DFT results

According to GGA-PBEsol, ordered Sn$_{0.125}$Ge$_{0.75}$Si$_{0.125}$ (space group P3m1, trigonal) (+3% uniaxial strain along [0001]) has a mean transverse strain of -0.467 %.